DFT results

Calculations on tellurium-site bromine (Br_Te) (site 3 of 3) in monoclinic La6GeTe5 in #12 (1/15 substitution) with MGGAC yield a D(E) averaged from about 0.4 eV below to about 0.4 eV above E_F of 0.537 states/eV per atom. Calculations on the neutral cesium vacancy (V_Cs) in monoclinic CsSnSb in #12 (36 atoms per supercell) with r²SCAN yield a D(E) averaged from about 0.4 eV below to about 0.4 eV above E_F of 0.197 states/eV per atom. Calculations on a neutral H interstitial in Au2CuSnTe4 in I-42m (32-atom cell) with OFR2 yield a D(E) averaged from about 0.4 eV below to about 0.4 eV above E_F of 0.347 states/eV per atom. With mBEEF, we obtain for Y2Ge3 in C2/m a D(E) averaged from about 0.4 eV below to about 0.4 eV above E_F of 0.352 states/eV per atom. Calculations on the neutral titanium vacancy (V_Ti) (8-fold site) in hexagonal Ti5P3 in #193 (32 atoms per supercell) with r²SCAN-L yield a D(E) averaged from about 0.4 eV below to about 0.4 eV above E_F of 0.851 states/eV per atom. With HSE06, we obtain for tetragonal Ba2Pt3PdGe4 in #115 a D(E) averaged from about 0.4 eV below to about 0.4 eV above E_F of 0.438 states/eV per atom. Calculations on a neutral Y vacancy in YRhInGa4 in P4/mmm (28-atom cell) with r²SCAN+SOC yield a D(E) averaged from about 0.4 eV below to about 0.4 eV above E_F of 0.318 states/eV per atom. With PBEsol, we obtain for orthorhombic Ni8CuAg5 in #38 a D(E) averaged from about 0.4 eV below to about 0.4 eV above E_F of 1.103 states/eV per atom, a spin polarization P close to the Fermi level of -57.01 %, a largest local spin magnetic moment μ_spin of 0.585 μ_B and an enthalpy of mixing ΔH_mix from the I4/mmm end members Ni4Cu3 and Ni4Ag3 of 22.02 meV/atom. With r²SCAN, we obtain for strontium-site europium (Eu_Sr) in trigonal ordered Sr0.5Ca0.5AuSn in #164 (1/6 substitution) a D(E) averaged from about 0.4 eV below to about 0.4 eV above E_F of 0.510 states/eV per atom, a spin polarization P close to the Fermi level of 28.68 %, a net μ_spin per cell of 7.102 μ_B and a largest local spin magnetic moment μ_spin of 6.929 μ_B. Calculations on In substituting for Mg in MgRh2 in Fd-3m (1 in 8) with HSE06 yield a D(E) averaged from about 0.4 eV below to about 0.4 eV above E_F of 0.564 states/eV per atom. With r²SCAN, we obtain for neutral carbon at an interstitial site (C_i) in hexagonal LaRu in #194 (32 atoms per supercell) (remark: doubtful) a D(E) averaged from about 0.4 eV below to about 0.4 eV above E_F of 0.581 states/eV per atom. With LDA, we obtain for anti-NiAs-type NbN a D(E) averaged from about 0.4 eV below to about 0.4 eV above E_F of 0.222 states/eV per atom. Calculations on neutral antisite germanium on the manganese sublattice (Ge_Mn) in orthorhombic MnNiGe (24 atoms per supercell) with PBEsol yield a D(E) averaged from about 0.4 eV below to about 0.4 eV above E_F of 0.578 states/eV per atom, a spin polarization P close to the Fermi level of -30.22 %, a net μ_spin per cell of 19.49 μ_B and a largest local spin magnetic moment μ_spin of 2.849 μ_B. With PBEsol, we obtain for Ru substituting for Fe (site 3 of 3) in Fe5Ga3 in Cmmm (1 in 20) a D(E) averaged from about 0.4 eV below to about 0.4 eV above E_F of 0.876 states/eV per atom, a spin polarization P close to the Fermi level of -57.86 %, a net μ_spin per cell of 38.02 μ_B and a largest local spin magnetic moment μ_spin of 2.132 μ_B. Calculations on indium-site cadmium (Cd_In) in trigonal Hf2Pd3In in #164 (1/6 substitution) with PBEsol yield a D(E) averaged from about 0.4 eV below to about 0.4 eV above E_F of 0.635 states/eV per atom. Calculations on the neutral nickel vacancy (V_Ni) (site 1 of 3) in hexagonal MoNi7 in #187 (24 atoms per supercell) with r²SCAN+SOC yield a D(E) averaged from about 0.4 eV below to about 0.4 eV above E_F of 1.324 states/eV per atom. Calculations on the neutral bismuth vacancy (V_Bi) in tetragonal CaCu2Bi2O4Se2 in #139 (33 atoms per supercell) with r²SCAN+D3(BJ) yield a D(E) averaged from about 0.4 eV below to about 0.4 eV above E_F of 0.695 states/eV per atom. Calculations on chromium-site iron (Fe_Cr) (site 2 of 3) in orthorhombic Cr5B6 in #65 (1/20 substitution) with MGGAC (remark: doubtful) yield a D(E) averaged from about 0.4 eV below to about 0.4 eV above E_F of 0.520 states/eV per atom, a spin polarization P close to the Fermi level of 9.39 %, a net μ_spin per cell of 11.8 μ_B and a largest local spin magnetic moment μ_spin of 2.363 μ_B. Calculations on tetragonal HfTiSb in #129 with PBEsol yield a D(E) averaged from about 0.4 eV below to about 0.4 eV above E_F of 0.648 states/eV per atom. Calculations on hexagonal Cu13Zn3 in #187 with PBEsol yield a D(E) averaged from about 0.4 eV below to about 0.4 eV above E_F of 0.285 states/eV per atom. With r²SCAN, we obtain for molybdenum-site gallium (Ga_Mo) in cubic Ba2NbMoO6 in #225 (1/4 substitution) a D(E) averaged from about 0.4 eV below to about 0.4 eV above E_F of 0.092 states/eV per atom, a spin polarization P close to the Fermi level of 35.02 %, a net μ_spin per cell of 8.779 μ_B and a largest local spin magnetic moment μ_spin of 1.683 μ_B. Calculations on titanium-site silver (Ag_Ti) in C54 TiSi2 in #70 (1/12 substitution) with r²SCAN yield a D(E) averaged from about 0.4 eV below to about 0.4 eV above E_F of 0.341 states/eV per atom. With HSE06, we obtain for neutral antisite molybdenum on the scandium sublattice (Mo_Sc) in rhombohedral Sc2MoAl3 in #166 (24 atoms per supercell) a D(E) averaged from about 0.4 eV below to about 0.4 eV above E_F of 0.523 states/eV per atom. With HISS, we obtain for neutral antisite ruthenium on the hafnium sublattice (Ru_Hf) (site 2 of 3) in orthorhombic Hf5ZrRu6 in #65 (36 atoms per supercell) (remark: doubtful: the run may have ended in a false, metastable or unconverged electronic or spin state) a D(E) averaged from about 0.4 eV below to about 0.4 eV above E_F of 0.201 states/eV per atom. With r²SCAN, we obtain for monoclinic La2Pd4Pt2Ga in #12 a D(E) averaged from about 0.4 eV below to about 0.4 eV above E_F of 0.345 states/eV per atom and an enthalpy of mixing ΔH_mix from the C2/m end members La2Pt6Ga and La2Pd6Ga of -15.37 meV/atom. With LDA, we obtain for the neutral phosphorus vacancy (V_P) in monoclinic Ga4N2PAs in #6 (32 atoms per supercell) a D(E) averaged from about 0.4 eV below to about 0.4 eV above E_F of 0.107 states/eV per atom. With HISS, we obtain for a neutral Y vacancy in Y3NiZn2Al3 in P-62m (27-atom cell) a D(E) averaged from about 0.4 eV below to about 0.4 eV above E_F of 0.466 states/eV per atom. With LDA, we obtain for the neutral copper vacancy (V_Cu) in rhombohedral Ba2IrCu in #160 (28 atoms per supercell) a D(E) averaged from about 0.4 eV below to about 0.4 eV above E_F of 0.710 states/eV per atom. Calculations on monoclinic ZrTa3Ir4Si4 in #6 with mBEEF yield a D(E) averaged from about 0.4 eV below to about 0.4 eV above E_F of 0.400 states/eV per atom. Calculations on Na substituting for Ti in B11 TiAg in P4/nmm (1 in 16) with vdW-DF2 yield a D(E) averaged from about 0.4 eV below to about 0.4 eV above E_F of 0.669 states/eV per atom. With r²SCAN+SOC, we obtain for Ta3W2Mo2P7 in P3m1 a D(E) averaged from about 0.4 eV below to about 0.4 eV above E_F of 0.338 states/eV per atom. With r²SCAN+D3(BJ), we obtain for trigonal TaPt3Se6Te2 in #156 a D(E) averaged from about 0.4 eV below to about 0.4 eV above E_F of 0.341 states/eV per atom.